Crystal, Symmetry, System, Method, Remark, Result
Y3Ti4O12, "Pnma, #62", "(1 0 0) facet, terminated by 2 O, with Y and O beneath", r2SCAN+U, -, "Ti magnetic moment (topmost sites, within atomic spheres) 0.00 μ_B"
BaZnAsF, "P4/nmm, #129", O_F, hybrid DFT (HSE06), -, (-/0) charge transition level above the VBM 0.04 eV; (-/0) charge transition level below the CBM 0.97 eV
NaHf2(AsO4)3, "R-3c, #167", "Mg_Na, growth conditions most conducive to defect formation", r2SCAN with HSE06 band edges, -, charge-state +1 formation energy (EF at the VB maximum) -1.88 eV; charge-state 0 formation energy (EF at the VB maximum) 2.75 eV; charge-state -1 formation energy (EF at the VB maximum) 6.57 eV
Ta2Ge, "Pnma, #62", arsenic dissolved at low concentration, DFT (r2SCAN), it replaces Ge, solution energy at the solubility limit 0.25 eV; volume change -0.2 Å³ per solute atom
Sr6ZrO8, "Fm-3m, #225", H_i, hybrid DFT (HSE06), -, (-/+) charge transition level above the VBM 3.80 eV; (-/+) charge transition level below the CBM 1.50 eV
ordered Hg0.25Cd0.75Te, "P-43m, #215", "F_Te, growth conditions most conducive to defect formation", r2SCAN+rVV10 with HSE06 band edges, -, charge-state +1 formation energy (EF at the VB maximum) 0.80 eV; charge-state -1 formation energy (EF at the VB maximum) 2.39 eV
rock-salt CaSe, -, Y_Ca, hybrid DFT (HSE06), -, (0/+) charge transition level above the VBM 2.92 eV; (0/+) charge transition level below the CBM 0.05 eV
V4SiC2, "Cmcm, #63", "(1 0 0) facet, V4SiC2-terminated, with V4SiC2 beneath", DFT (r2SCAN), -, azimuthally averaged tensile surface stress 2.0 N/m
GaP0.891As0.109, "F-43m, #216", random solid solution, hybrid DFT (HSE06), -, computed electronic band gap Eg with SOC included 2.17 eV; computed minimum direct band gap 2.62 eV; computed band-gap bowing 0.24 eV
CaSc2O4, Fd-3m, interstitial Sc, r2SCAN with HSE06 band edges, further charges may be stable, "PL FWHM (300 K, hole capture, initial charge +2) 0.64 eV"
YMn2Si2, "I4/mmm, #139", "(1 0 3) facet, Mn-terminated, with Si beneath", DFT (r2SCAN), -, vacuum work function 3.78 eV
Cu2O, "Pn-3m, #224", (Mg_Cu + Na_Cu) complex, DFT (r2SCAN), -, "complex binding energy ((Mg_Cu–Na_Cu)⁺ from Mg_Cu⁺ + Na_Cu⁰, > 0 is attractive) 0.56 eV"